Simulation summary

With r²SCAN, we obtain for YCaP7O20 in C2/c an electron occupation of the 4d subshell per yttrium atom of 1.1, a centroid of the occupied Y 4d PDOS (E_VBM = 0) of -3.54 eV, an electron occupation of the 3p subshell per phosphorus atom of 1.1, a centroid of the occupied P 3p PDOS (E_VBM = 0) of -5.79 eV, an electron occupation of the 2p subshell per oxygen atom of 5.0 and a centroid of the occupied O 2p PDOS (E_VBM = 0) of -2.86 eV.
With r²SCAN, we obtain for Bi2Cs3F9 in P321 an electron occupation of the 2p subshell per fluorine atom of 5.7 and a centroid of the occupied F 2p PDOS (E_VBM = 0) of -2.89 eV.
Calculations on GdCl3·6H2O in P2/c with r²SCAN+rVV10 yield an electron occupation of the 1s subshell per hydrogen atom of 0.4, a centroid of the occupied H 1s PDOS (E_VBM = 0) of -6.21 eV, an electron occupation of the 3p subshell per chlorine atom of 5.6 and a centroid of the occupied Cl 3p PDOS (E_VBM = 0) of -0.53 eV.
Calculations on LuCoC2O6 in R-3 with r²SCAN+U yield an electron occupation of the 5d subshell per lutetium atom of 1.1, a centroid of the occupied Lu 5d PDOS (E_VBM = 0) of -7.50 eV, an electron occupation of the 4f subshell per lutetium atom of 14, a centroid of the occupied Lu 4f PDOS (E_VBM = 0) of -5.75 eV, an electron occupation of the 3d subshell per cobalt atom of 7.9 and a centroid of the occupied Co 3d PDOS (E_VBM = 0) of -0.79 eV.
Calculations on Al2InRbCl8 in R-3 with r²SCAN+rVV10 yield an electron occupation of the 4p subshell per rubidium atom of 6.0, a centroid of the occupied Rb 4p PDOS (E_VBM = 0) of -9.26 eV, an electron occupation of the 5s subshell per indium atom of 2.0, a centroid of the occupied In 5s PDOS (E_VBM = 0) of -1.38 eV, an electron occupation of the 5p subshell per indium atom of 0.6 and an electron occupation of the 3p subshell per aluminum atom of 1.5.
With r²SCAN+rVV10, we obtain for NpSc2K2S6 in C2/m an electron occupation of the 3p subshell per sulfur atom of 4.8 and a centroid of the occupied S 3p PDOS (E_VBM = 0) of -2.05 eV.
Calculations on Pb3Cu3P4O16 in C2/c with r²SCAN+U yield an electron occupation of the 3p subshell per phosphorus atom of 1.1, a centroid of the occupied P 3p PDOS (E_VBM = 0) of -5.23 eV, an electron occupation of the 2p subshell per oxygen atom of 5.0 and a centroid of the occupied O 2p PDOS (E_VBM = 0) of -3.10 eV.
With r²SCAN, we obtain for Ce2UAs2N2 in C2/m an electron occupation of the 2p subshell per nitrogen atom of 3.6 and a centroid of the occupied N 2p PDOS (E_F = 0) of -3.90 eV.
With r²SCAN, we obtain for Bi2BaO6 in P-31m an electron occupation of the 5p subshell per barium atom of 6.0, a centroid of the occupied Ba 5p PDOS (E_VBM = 0) of -9.69 eV, an electron occupation of the 6s subshell per bismuth atom of 1.0, a centroid of the occupied Bi 6s PDOS (E_VBM = 0) of -8.11 eV, an electron occupation of the 6p subshell per bismuth atom of 1.1 and a centroid of the occupied Bi 6p PDOS (E_VBM = 0) of -3.24 eV.
Calculations on C18H20Br2N4O6 in P-1 with r²SCAN+rVV10 yield an electron occupation of the 2p subshell per nitrogen atom of 3.7, a centroid of the occupied N 2p PDOS (E_VBM = 0) of -4.97 eV, an electron occupation of the 4p subshell per bromine atom of 5.0 and a centroid of the occupied Br 4p PDOS (E_VBM = 0) of -2.26 eV.
Calculations on ZnFeO2F5 in Imma with r²SCAN+U yield an electron occupation of the 3d subshell per zinc atom of 9.9, a centroid of the occupied Zn 3d PDOS (E_VBM = 0) of -3.87 eV, an electron occupation of the 3d subshell per iron atom of 5.5, a centroid of the occupied Fe 3d PDOS (E_VBM = 0) of -5.67 eV, an electron occupation of the 2p subshell per oxygen atom of 3.7 and a centroid of the occupied O 2p PDOS (E_VBM = 0) of -4.72 eV.
With r²SCAN, we obtain for IrNa2Rb2O4 in P21/c an electron occupation of the 4p subshell per rubidium atom of 5.9, a centroid of the occupied Rb 4p PDOS (E_VBM = 0) of -11.19 eV, an electron occupation of the 5d subshell per iridium atom of 6.6, a centroid of the occupied Ir 5d PDOS (E_VBM = 0) of -3.71 eV, an electron occupation of the 2p subshell per oxygen atom of 5.1 and a centroid of the occupied O 2p PDOS (E_VBM = 0) of -2.89 eV.
Calculations on Au8PtPd2 in C2/m with r²SCAN yield an electron occupation of the 4d subshell per palladium atom of 9.5, a centroid of the occupied Pd 4d PDOS (E_F = 0) of -2.13 eV, an electron occupation of the 5d subshell per platinum atom of 9.2, a centroid of the occupied Pt 5d PDOS (E_F = 0) of -2.38 eV, an electron occupation of the 5d subshell per gold atom of 9.7 and a centroid of the occupied Au 5d PDOS (E_F = 0) of -4.18 eV.
Calculations on AsI3 in R-3 with r²SCAN+rVV10 yield an electron occupation of the 4s subshell per arsenic atom of 2.0, a centroid of the occupied As 4s PDOS (E_VBM = 0) of -10.03 eV, an electron occupation of the 4p subshell per arsenic atom of 2.7, an electron occupation of the 5p subshell per iodine atom of 5.1 and a centroid of the occupied I 5p PDOS (E_VBM = 0) of -1.56 eV.
Calculations on Mg2Ca10Ba in Fmmm with r²SCAN yield an electron occupation of the 5p subshell per barium atom of 6.0 and a centroid of the occupied Ba 5p PDOS (E_F = 0) of -14.65 eV.
Calculations on Sr4AsSe2Cl in I4/mmm with r²SCAN+rVV10 yield an electron occupation of the 3p subshell per chlorine atom of 5.8 and a centroid of the occupied Cl 3p PDOS (E_VBM = 0) of -5.27 eV.
With r²SCAN, we obtain for RbV2O13I3 in Ima2 an electron occupation of the 4p subshell per rubidium atom of 6.0, a centroid of the occupied Rb 4p PDOS (E_VBM = 0) of -8.51 eV, an electron occupation of the 3d subshell per vanadium atom of 2.9, a centroid of the occupied V 3d PDOS (E_VBM = 0) of -3.59 eV, an electron occupation of the 5p subshell per iodine atom of 2.2 and a centroid of the occupied I 5p PDOS (E_VBM = 0) of -5.20 eV.
With r²SCAN+rVV10, we obtain for YbSrCs2Sb2 in P-4m2 an electron occupation of the 5p subshell per cesium atom of 5.9, a centroid of the occupied Cs 5p PDOS (E_VBM = 0) of -10.74 eV, an electron occupation of the 5d subshell per ytterbium atom of 1.4, an electron occupation of the 4f subshell per ytterbium atom of 13.9, a centroid of the occupied Yb 4f PDOS (E_VBM = 0) of -0.03 eV and an electron occupation of the 5s subshell per antimony atom of 1.6.
Calculations on SnPtNi2 in P4/mmm with r²SCAN yield an electron occupation of the 5p subshell per tin atom of 2.8 and a centroid of the occupied Sn 5p PDOS (E_F = 0) of -4.83 eV.
Calculations on Ir2Ca2B in Immm with r²SCAN yield an electron occupation of the 5d subshell per iridium atom of 8.3, a centroid of the occupied Ir 5d PDOS (E_F = 0) of -2.94 eV, an electron occupation of the 2p subshell per boron atom of 2.7 and a centroid of the occupied B 2p PDOS (E_F = 0) of -4.51 eV.
With r²SCAN, we obtain for Pt6InGe in P4/mmm an electron occupation of the 4s subshell per germanium atom of 1.6, a centroid of the occupied Ge 4s PDOS (E_F = 0) of -8.84 eV, an electron occupation of the 4p subshell per germanium atom of 2.5 and a centroid of the occupied Ge 4p PDOS (E_F = 0) of -5.43 eV.
Calculations on AlNi8Lu3 in P63/mmc with r²SCAN yield an electron occupation of the 5d subshell per lutetium atom of 2.4, a centroid of the occupied Lu 5d PDOS (E_F = 0) of -2.69 eV, an electron occupation of the 4f subshell per lutetium atom of 14, a centroid of the occupied Lu 4f PDOS (E_F = 0) of -4.53 eV, an electron occupation of the 3d subshell per nickel atom of 8.8 and a centroid of the occupied Ni 3d PDOS (E_F = 0) of -1.92 eV.
With r²SCAN+U, we obtain for Mg14TiVO16 in Pmmm an electron occupation of the 3d subshell per titanium atom of 2.7, a centroid of the occupied Ti 3d PDOS (E_VBM = 0) of -1.88 eV, an electron occupation of the 3d subshell per vanadium atom of 3.6, a centroid of the occupied V 3d PDOS (E_VBM = 0) of -2.14 eV, an electron occupation of the 2p subshell per oxygen atom of 5.5 and a centroid of the occupied O 2p PDOS (E_VBM = 0) of -5.98 eV.
With r²SCAN+rVV10, we obtain for BiCoLa3 in Pm an electron occupation of the 6s subshell per bismuth atom of 1.6, a centroid of the occupied Bi 6s PDOS (E_F = 0) of -10.96 eV, an electron occupation of the 6p subshell per bismuth atom of 3.6 and a centroid of the occupied Bi 6p PDOS (E_F = 0) of -2.57 eV.